Calculations on rhombohedral CaIn2SnO6 (calcium indium tin oxide) (R3) (+0.75% biaxial strain in the (10-10) plane) with HISS yield a calculated energy band gap of 4.25 eV.

With HISS, we obtain for A15 Mo3Sn (Pm-3n) (-0.8% biaxial strain in the (110) plane) a calculated energy band gap of 0.00 eV.